Mg2Cd3ZnS6 (P2/m) was studied in DFT (r2SCAN), where its atomic volume equals 19.3 Å3/atom.
Ba2UCrO6 (Fm-3m) was studied in DFT (r2SCAN), where its calculated band-gap energy equals 1.66 eV.